Simulation summary

ZrS₂, neutral missing S atom (VS) in a sheet, 36-atom cell, Zr-rich by GGA-PBEsol => defect formation enthalpy ΔH_f 0.47 eV
MgSn₃O₄ (I4mm) by rev-vdW-DF2 => calculated direct gap E_g,dir 2.067 eV
Tl₂TiF₆ (112̄0) surface (P3̄m1), 11.8 Å film by r²SCAN (remark: doubtful: it includes the strain energy of another functional's geometry) => E_surf 0.22 J/m²
ordered In₀.₅Al₀.₅Sb₀.₅As₀.₅ (P3m1) by r²SCAN => a 4.304 Å, c-axis length 7.170 Å
hcp Hf (P6₃/mmc) by WC => DOS near E_F (about ±0.2 eV) 0.833 states/eV per atom
ordered Sc₀.₅Al₀.₅N (0 0 1) surface (I4₁/amd), 8.4 Å film by RPBE => calculated band gap 1.37 eV
InBP₂ (P3m1), Si-for-In substitution (SiIn), 25% Si by GGA-PBE (remark: doubtful) => DOS near E_F (about ±0.4 eV) 0.204 states/eV per atom
CsAuO (I4/mmm) by r2SCAN+rVV10 => compression modulus 30 GPa
In2GaAlSb4 (Cm), (010) surface, 11.4 Å film by GGA-PBE => EA 4.03 eV
rock-salt InN (0 0 1) surface, 20.9 Å film by GGA-PBEsol (remark: doubtful) => DOS near E_F (about ±0.2 eV) 0.051 states/eV per atom
3R-ZrCl₂ (R3m), freestanding sheet, 1 layer by PBE+D3(BJ) => cleavage energy 0.32 J/m²
beta-Sn₃N₄ by r²SCAN => calculated max. energy gap near E_F 0.510 eV, calculated ε(lowest unoccupied) − ε(highest occupied) 0.510 eV [experiment: Sn3N4 (γ, spinel, Fd-3m): band gap 1.55 eV]